DFT results

Formula  Symmetry  Case  Functional  Remark  Ionization energy [eV]  observed
magnesium cadmium zinc oxide MgCdZnO3  P3m1, no. 156  (11-20) slab, slab thickness = 6.7 Å  vdW-DF-C09  -  5.49  -
WMoTeS3  -  sheet  HSEsol  doubtful  5.39  -
ZnSiN2 (zinc silicon nitride)  R3m, no. 160  (11-20) slab, slab thickness = 6.2 Å  PBEsol+D3(BJ)  -  5.68  -
indium gallium magnesium oxide InGaMgO4  R3m, no. 160  (11-20) slab, slab thickness = 6.7 Å  DFT (r2SCAN)  -  6.28  -
orthorhombic barium dichloride  -  (001) slab, slab thickness = 14.0 Å  DFT (r2SCAN)  -  6.95  -
CdSiN2  R3m  (11-20) surface, 9.5 Å film  DFT (PBE)  -  5.00  -
Ga2NP  P3m1, no. 156  (11-20) slab, slab thickness = 5.3 Å  WC  -  5.43  -
SiGe  P63mc  (10-10) surface, 13.6 Å film, hydrogen-capped  DFT (PBEsol)  -  4.33  -
Nb2O5 (diniobium pentoxide)  Pmmn, no. 59  (010) slab, slab thickness = 13.0 Å  DFT (PBEsol)  -  5.59  Nb2O5 (phase not stated): ionisation energy 7.79 eV
SnGeS3  P21/c, no. 14  sheet, layer count 2  DFT (LDA)  -  5.73  -
NaNbO3  R3c  (11-20) surface, 11.0 Å film  DFT (LDA)  -  6.69  -
r-boron nitride  -  sheet, layer count 2  vdW-DF-cx  doubtful  5.88  -
In4TeSeS2  Pm, no. 6  sheet, 1 ML  rev-vdW-DF2  doubtful  5.99  -
LiSbSe2  Cm, no. 8  (010) slab, slab thickness = 11.2 Å  DFT (PBE)  -  4.82  -
ScAlN2  P3m1  (11-20) surface, 6.7 Å film  DFT (LDA)  -  4.71  -
Ca3S2Se  P-6m2  (11-20) surface, 6.0 Å film  DFT (LDA)  -  4.58  -
KCl (muriate of potash)  -  (001) slab, slab thickness = 12.5 Å  PBE+D3  -  6.26  KCl (Fm-3m): ionisation energy 8.72 eV (photoelectric threshold)
Ge2STe  Cm  (010) surface, 4.0 Å film  DFT (LDA)  -  4.94  -
In2AlPAs2  P3m1, no. 156  (11-20) slab, slab thickness = 6.3 Å  DFT (PBE)  -  5.17  -
Si2P2O  Cmc21  (010) surface, 6.4 Å film  DFT (PBE)  -  5.38  -
BiSbSe3  R3m  sheet, 3 layers  r2SCAN+D3(BJ)  doubtful  5.44  -
Hg3AsSe3SI  P63mc, no. 186  sheet, 1 ML  PBEsol+D3(BJ)  doubtful  5.80  -
GeAsSe  -  sheet  PBE+D3(BJ)  -  5.61  -
argutite (germanium(IV) oxide)  -  (110) slab, slab thickness = 15.9 Å  DFT (LDA)  -  8.13  -